DFT results

Formula	System	Theory	Remark	Result
a vacancy of O at the 180° domain wall on (100) in polar orthorhombic (Pca21) ZrO2	with the tetragonal pattern kept and the polar layers in register, charge 0, defect at (0.25, 0.75, 0.25) of the non-polar parent's cell, 3-fold O site, one defect per 51 Å² of wall, wall moving with oxygen staying in its cation tetrahedron	PBEsol on r2SCAN+rVV10 geometries	not checked against measurements; the wall slides freely from some places; the fixed cell favours places midway through a step; depends on the cell's width	overall DW propagation barrier across the defect site (easier direction) 0.315 eV; maximum cumulative energy rise as the domain wall passes the defect, harder direction 0.337 eV
interstitial O at the 180° domain wall on (010) in polar orthorhombic (Pca21) HfO2	wall without tetragonal-mode reversal or polar-layer shift, moving with O kept inside its cation tetrahedron, one q = -2 defect per 53 Å² of wall, located at (0, 0, 0.5) in the non-polar parent cell	LDA on r2SCAN+rVV10 geometries	not checked against measurements; the defect partly reverses its neighbours; the defect changes its form as the wall passes; a layer can be half reversed, so the wall's places are only nominal; the extra O can hold its layer partly reversed; the wall slides freely from some places; uncorrected for its images' field, which can attract the wall	overall DW propagation barrier across the defect site (easier direction) 0.529 eV; maximum cumulative energy rise as the domain wall passes the defect, harder direction 0.530 eV
V_O–Al_Hf defect associate at the (011) wall between head-to-tail 90° domains in polar Pca2₁ HfO2	a twin that exchanges b and c, by the operation (a,c,b), charge +1, defect at (0, 0, 0) and (0.25, -0.25, -0.25) of the non-polar parent's cell, 3-fold O site, one defect per 74 Å² of wall, wall moving with oxygen staying in its cation tetrahedron	LDA on r2SCAN+rVV10 geometries	not checked against measurements; the periodic cell distorts the wall's potential step; the wall slides freely from some places; only estimated from the clean wall's barrier; uncorrected for its images' field, which can attract the wall	overall DW propagation barrier across the defect site (easier direction) 0.898 eV; maximum cumulative energy rise as the domain wall passes the defect, harder direction 0.898 eV
two paired substitutional Sc on Al sites at the 180° domain boundary on the (10-10) plane in wurtzite AlN	zigzag IDB*, defect charge 0 e, positions (0.333, 0.667, 0) and (-0.667, -0.333, 0) in fractions of the non-polar parent unit cell, 1 defect/185 Å² of domain wall, wall constrained to stay flat while moving	LDA on r2SCAN+rVV10 geometries	not checked against measurements	overall DW propagation barrier across the defect site (easier direction) 5.880 eV; maximum cumulative energy rise as the domain wall passes the defect, harder direction 5.883 eV; pristine-wall migration barrier for the same area of wall 5.791 eV
Al_Hf at the 180° domain wall on (010) in polar orthorhombic Hf0.5Zr0.5O2 (space group Pca2_1)	with the tetragonal pattern kept and the polar layers in register, cations ordered in planes that alternate along c, at +1% biaxial strain across the polar axis, charge -1, defect at (0, 0, 0) of the non-polar parent's cell, one defect per 53 Å² of wall, wall moving with oxygen staying in its cation tetrahedron	PBEsol on r2SCAN+rVV10 geometries	not checked against measurements; the wall slides freely from some places; uncorrected for its images' field, which can attract the wall	overall DW propagation barrier across the defect site (easier direction) 0.533 eV; maximum cumulative energy rise as the domain wall passes the defect, harder direction 0.533 eV